DFT results

Nb transport along the (11-22)/[1-100] symmetric tilt grain boundary in hexagonal close-packed Ru by r2SCAN (remark: this method missed its lab check) => energy of the segregated solute minus that at its most stable site in bulk Ru -0.35 eV